Task: estimate the r2SCAN result for Ir$_{9}$Ta$_{2}$Hf (P4/mmm).
Answer: bulk modulus 332 GPa

Q: What does r2SCAN give for Fe$_{3}$CrP$_{4}$ (Pm)?
A: The average Bader volume per Cr atom is 9.0 Å³, the average Bader volume per Fe atom is 9.5 Å³ and the average Bader volume per P atom is 14.0 Å³.

Q: What does r2SCAN give for Ta2MoFe (Fm-3m)?
A: The total magnetic moment per atom is 0.00 μ_B/atom.

Task: estimate the r2SCAN result for GaCaSi (P6$_{3}$/mmc).
Answer: average Bader charge of Ca 1.37 e, average Bader charge of Ga -0.46 e and average Bader charge of Si -0.92 e

Q: What does r2SCAN give for C$_{11}$H$_{8}$IN$_{3}$O$_{2}$ (P-1)?
A: The non-SOC r2SCAN band gap is 2.70 eV.

Task: estimate the r2SCAN result for Ga$_{2}$ZnRh$_{3}$ (P-3m1).
Answer: average Bader volume per Rh atom 16.2 Å³, average Bader volume per Zn atom 10.2 Å³ and average Bader volume per Ga atom 10.8 Å³

Task: estimate the r2SCAN result for Al$_{13}$Ag$_{2}$ (P-1).
Answer: C$_{44}$ 37.8 GPa, C$_{55}$ 33.0 GPa, C$_{66}$ 35.0 GPa, C$_{14}$ 3.6 GPa, C$_{15}$ -0.3 GPa and C$_{16}$ 0.2 GPa

Task: estimate the r2SCAN+rVV10 result for MoW$_{2}$Te$_{4}$Se$_{2}$ (P3m1).
Answer: ab-plane hole mass 0.56 m_e